Simulation summary

- NiAl (space group No. 221), interstitial sulfur (S_{i}) diffusion, H2S and H2 partial pressures of 1 bar each, dilute-solution approximation, compound formation neglected: r2SCAN+rVV10 + harmonic transition-state theory on rescaled r2SCAN geometries and vibrations (remark: not checked against measurements; the small cell strains the saddle, raising its energy) log10 permeability in atoms/(m·s) at 100 °C -43.7, log10 permeability in atoms/(m·s) at 400 °C -15.4, log10 permeability in atoms/(m·s) at 800 °C -2.1
- GaN(0001), with OH on three in four of the top Ga atoms and H2O on the rest, after replacing 2.9 OH per nm² by F, 1.05 nm² cell: rev-vdW-DF2//r2SCAN+rVV10 (remark: the polar slab has an unscreened field; the starting surface has a lower form) vacuum potential energy step change from the unmodified surface, relative to the deep-slab potential 0.42 eV
- SiO2(101) (α-cristobalite, 4.9 single Si-OH/nm²), ordered monolayer of the silanetriol C11H26O4Si (O-H* + R-Si(OH)3 → O-Si(OH)2R* + H2O, R = 11-hydroxyundecyl), 1-molecule cell, 2.45 molecules/nm²: rev-vdW-DF2 (remark: this kind of calculation missed its lab check; such changes were mostly too negative; the silanes aren't cross-linked) work function shift relative to the uncoated surface, from the vacuum potential step in the absence of band bending -0.63 eV
- aqueous conversion of [B(C4H4O6)(OH)] (trigonal planar, singlet, ligand bound by 2 alcohol O, protonated at carboxyl O ×2) to [B(C4H4O6)(OH)(H2O)] (tetrahedral, singlet, ligand bound by 1 alcohol O and 1 carboxyl O, protonated at alcohol O and carboxyl O), balanced by liquid water; ligand, in any protonation state: L-tartrate: ωB97M-V/SMD//B3LYP-D4 with 12 explicit outer waters and a learned potential's vibrations (remark: not checked against measurements; unsure by about 10 kJ/mol) standard ΔG at 25 °C 1.0 kJ/mol
- gas-phase reaction Cu(acac)(PF3) → Cu(acac) + PF3, acac: acetylacetonato: a collision-limit estimate on PBE0-D3(BJ) (remark: not checked against measurements) upper bound on log10(k∞/s⁻¹) at 200 °C 2.0, upper bound on log10(k∞/s⁻¹) at 300 °C 4.7, upper bound on log10(k∞/s⁻¹) at 400 °C 6.7
- AuI2⁻ (aq), S = 0 state in a linear coordination environment: ωB97M-V/SMD//B3LYP-D4 with no outer waters Au–I Wiberg bond index 0.47
- uncovered (111) face of iridium, Mo atom (bonded to 2 O and 2 Cl, and to 2 Ir of the surface) of intact adsorbed MoO2Cl2, surface coverage 0.98 nm⁻²: r2SCAN+rVV10 (remark: partly dissociated, with a bond stretched by over 18%; at best metastable, as a reacted form is lower) minimum bond distance r_min(Mo–O) 1.68 Å, maximum Mo–O bond length 1.80 Å, minimum bond distance r_min(Mo–Cl) 2.42 Å, maximum Mo–Cl bond length 2.72 Å, shortest Mo(adsorbate)–Ir(surface) bond length 2.45 Å, maximum Mo–Ir bond distance to the substrate 3.03 Å
- amorphous HfO2 film surface with an areal OH density of 6.7/nm², reaction O-H* + MoCl5 → O-MoCl4* + HCl, lateral cell area: 1.19 nm²: r2SCAN+rVV10 (remark: one patch of a glass that a learned potential made; the saddle may be that of another motion) H–Cl separation at the saddle point for the bond that forms 1.29 Å, Mo–O separation at the saddle point for the bond that forms 1.71 Å, d_TS(O–H) of the bond cleaved in the reaction 2.71 Å, lower bound on the imaginary frequency of the transition state 203 1/cm
- perovskite-type SrTiO3 in which hafnium replaces 5 of the titanium atoms in 8 formula units, one quasi-random realization, no residual stress: DFT-PBEsol (remark: not checked against measurements) excess energy over a mechanical mixture of 0.375 perovskite SrTiO3 and 0.625 perovskite SrHfO3 62.3 meV per formula unit
- ZnInGaO4 (space group No. 160), calcium replacing gallium (CaGa), ordered approximant, net defect charge -1 e: HSE06 (partly with r2SCAN force constants) + T-matrix (remark: not checked against measurements; the defect's scattering is probably a little low; a weak resonance can come from the cell's size; the real, disordered material conducts heat much less well) phonon-scattering resonance frequency f_res 2.5 THz
- clean (0001) facet of Ru, reaction Ru(cymene)(chd) → C16H21Ru* + H* (by C-H scission; Ru(cymene)(chd) = (1,3-cyclohexadiene)(p-cymene)ruthenium) at a full inhibitor layer of bis(dimethylamino)dimethylsilane (bound by SiMe2(NMe2)2 → SiC6H17N2* + ½ H2; 1.9 per nm²), lateral cell area: 1.57 nm²: r2SCAN+rVV10 (remark: not checked against measurements; the inhibitors move aside, over an unknown barrier) reaction energy to the adsorbed products, relative to the separated reactants 0.46 eV
- H atom transfer from adsorbed CH3C(C)CH3 to the Al-terminated Al3Ti(110) surface, leaving CH3C(C)CH2*: rev-vdW-DF2 C-H separation at the saddle point for the dissociating bond 1.77 Å, transition-state imaginary-mode wavenumber with immobile slab atoms, sign dropped 733 1/cm, net Bader charge on the adsorbate in the activated complex -2.10 e, ZPE difference between transition state and initial state -0.20 eV
- alpha-Ge, antimony-vacancy complex (VGe–SbGe), total magnetic moment 2 μB for q = -1 and 1 μB for q = -2: DD-r2SCAN (remark: the spin is unsure; depends on the cell's size; such barriers missed their lab check, and real ones can be far lower) electron capture barrier from Marcus theory (initial charge state -1) 0.53 eV, activation barrier for capture of a hole at charge -2, Marcus model 0.49 eV
- pair of neutral He and Zn atoms in vacuum, pair energy minus the sum of the isolated-atom energies, lowest state found: scalar-relativistic CCSD(T) (remark: not checked against measurements) pair potential V(r) at r = 0.6 Å 79.92 eV, pair potential V(r) at r = 0.7 Å 49.16 eV, pair potential V(r) at r = 0.8 Å 30.62 eV, pair potential V(r) at r = 0.9 Å 19.39 eV, pair potential V(r) at r = 1 Å 12.58 eV, pair potential V(r) at r = 1.1 Å 8.428 eV
- Cl⁻ + ZrBr3⁺ ion-pair channel of gas-phase ZrClBr3 under electron impact: PBE0-D3(BJ)//ωB97X-D3(BJ) (remark: not checked against measurements) thermochemical reaction threshold ΔE(0 K) 8.95 eV
- alpha-As2Te3, ruthenium interstitial defect (Ru_{i}), dopant-favourable growth limit, μ_Ru − μ_Ru(elemental) = -1.46 eV: r2SCAN+rVV10 with HSE06 band edges (remark: a lower state may be missing; not checked against measurements) formation energy E_f of the defect with charge +4 for a Fermi level at the top of the valence band 1.81 eV, formation energy E_f of the defect with charge +2 for a Fermi level at the top of the valence band 1.38 eV, formation energy E_f of the defect with charge +1 for a Fermi level at the top of the valence band 1.92 eV, formation energy E_f of the defect with charge 0 for a Fermi level at the top of the valence band 2.17 eV, formation energy for E_F in the middle of the band gap 2.14 eV
- BaAl2 (space group No. 227), after r2SCAN structural relaxation: r2SCAN+SOC G/A (ballistic) across (001) 0.495 ×10¹⁵ S/m², G/A (ballistic) across (110) 0.504 ×10¹⁵ S/m², G/A (ballistic) across (111) 0.505 ×10¹⁵ S/m²
- a-In-Ga-O (cation ratio In:Ga = 1:5), 11 O atoms (those within 4 Å of the defect) at an O vacancy (charge 0; the missing O was bonded to 3 Ga; nearest metals Ga at 1.5 Å, Ga at 1.6 Å, Ga at 2.2 Å, Ga at 3.5 Å and Ga at 3.9 Å): DFT-r2SCAN (remark: not checked against measurements; a learned potential made the glass) average initial-state O 1s core-level binding energy shift relative to the same atoms in the defect-free structure 0.02 eV
- gaseous AlCl2(OSiH3), name: dichloro(siloxo)aluminium: ωB97M-V//ωB97X-D3(BJ) O(2p) character of the hole left by vertical ionisation 37 %, H(1s) character of the hole left by vertical ionisation 28 %, Cl(3p) character of the hole left by vertical ionisation 25 %, Si(3p) character of the hole left by vertical ionisation 8 %, hole-orbital RMS radius (vertical ionisation) 2.4 Å
- InP (space group P63mc), I1 stacking fault on (0001): HSE06 on r2SCAN geometries (remark: not checked against measurements) planar fault energy -9.7 mJ/m²
- TaHCl4* + H* -> TaCl4* + H2* step on the Al-terminated Al3Ta(110) slab: rev-vdW-DF2 (remark: this method missed its lab check; a lower minimum lies just before the saddle) E_TS − E_IS, with the reactants adsorbed separately as the initial state 0.98 eV
- formation of Mo(NH2)* and C6H6* from Mo(C6H6)(NH2)* on the Mo/N-terminated (001) facet of β-phase Mo2N: harmonic transition-state theory on r2SCAN+rVV10//rev-vdW-DF2 (remark: the same calculation in rev-vdW-DF2 missed its lab check on barriers; DFT didn't follow the whole path) log10(k_f/s⁻¹) at 200 °C 3.6, log10(k_f/s⁻¹) at 300 °C 5.2, log10(k_f/s⁻¹) at 400 °C 6.4, log10 of the backward rate constant in site⁻¹ s⁻¹ at 300 °C and unit coverages 1.4
- amorphous In-Ga-Zn oxide (In:Ga:Zn = 4:2:3), O atom (bonded to 4 In; 3.58 Å from the defect) at an O vacancy (charge 0; the missing O was bonded to 1 In, 1 Ga and 1 Zn; nearest metals Ga at 1.5 Å, Zn at 1.6 Å, In at 2.1 Å, In at 3.2 Å and In at 3.4 Å): DFT-r2SCAN (remark: such values missed their lab check; a learned potential made the glass) C_Q(¹⁷O) 1.81 MHz, η_Q 0.68
- Ti_Rh at the Σ3 (111)[1-10] STGB in CsCl-type RhAl, one impurity atom per 0.61 nm²: DFT-PBEsol (remark: not checked against measurements) solute binding energy at the most stable site relative to a substitutional site in bulk RhAl, negative if bound -1.17 eV
- aqueous-phase reaction between SiH2(NH2)(NHSiH3) and H2O forming SiH2(OH)(NH2) and SiH3(NH2), 1 M in pure H2O, no dissociation, no explicit solvent waters: ωB97M-V/SMD//B3LYP-D4 (remark: checked against only a few measurements) reaction Gibbs energy Δ_rG at 25 °C -39.9 kJ/mol, electronic reaction energy -24.2 kJ/mol
- hydroxylated anatase TiO2(001), with 4.7 terminal OH per nm², N atom (in C4H12N2Ti; bonded to 2 C and Ti) of the adsorbed product of the step O-H* + O-Ti(NMe2)3* → (O)2Ti(NMe2)2* + HNMe2 (earlier: Ti(NMe2)4 binds at O-H and loses NMe2 as HNMe2), coverage 0.78 per nm²: HSE06 ΔSCF on r2SCAN+rVV10 geometries (remark: its lab check passed, but had no case like this; the real surface's full reconstruction is left out; the product may have lower forms) N 1s core-electron binding energy (CEBE) from the adsorbate-free substrate's vacuum level on a scale anchored to one measured line 403.26 eV
- PdAl (space group P213), interstitial N: DFT-r2SCAN (remark: not checked against measurements) formation energy above that of the most favorable N site, at the Pd-rich extreme where the formation energy of a native defect falls to zero 0.00 eV, formation energy above that of the most favorable N site, at the Al-rich extreme where the formation energy of a native defect falls to zero 0.24 eV, relative formation energy of N (most stable site = 0) at chemical potentials midway between the two limits 0.00 eV
- clean (111) facet of Pt, tricarbonyl(trimethylenemethane)ruthenium adsorbed on a full inhibitor layer of ethanol (bound by EtOH → C2H5O* + ½ H2; 4.2 per nm²), less one molecule per cell,, supercell area 1.67 nm², p_gas = 10 Pa: transition-state theory on rev-vdW-DF2//r2SCAN+rVV10 (remark: not checked against measurements; with estimated vibrations) log10 of the equilibrium fractional coverage of the molecular (non-dissociated) precursor state at 250 °C, ignoring its reactions -9.1
- reaction Ti(NH2)CpCl3* → TiCpCl3* + NH2* on N/Ti-terminated TiN(100): optB88-vdW//rev-vdW-DF2 (remark: the same calculation in rev-vdW-DF2 missed its lab check) barrier height from the adsorbed reactant to the transition state 1.37 eV
- layered hexagonal (held flat) GaN with Sc on 16.7% of the cation sites, clamped to the wurtzite phase's (0001) plane at -1% biaxial strain, one quasi-random Ga40Sc8N48 cell: DFT (LDA) (remark: not checked against measurements) lattice constant a 3.176 Å, c lattice parameter 5.003 Å
- Si vacancy on the Ru/Si-terminated (211) surface of CsCl-type RuSi, unreconstructed: DFT-r2SCAN (remark: not checked against measurements; this ideal face wouldn't be stable in equilibrium) effective formation energy (stoichiometric bulk reference, 300 °C) 2.06 eV
- Si(CH3)3(OC(CH3)(CHC(CH3)(O)))/Cu(111): r2SCAN+rVV10//rev-vdW-DF2 (remark: the same calculation in rev-vdW-DF2 missed its lab check on binding energies) adsorption free energy in the harmonic approximation at 200 °C and 10 Pa 0.10 eV, adsorption free energy in the harmonic approximation at 300 °C and 10 Pa 0.40 eV, adsorption free energy in the harmonic approximation at 400 °C and 10 Pa 0.69 eV